According to PBEsol, MgAu2ZnAl (space group P3m1) has a ρλ figure of merit for c-axis transport of 14.59 10⁻¹⁶ Ω m².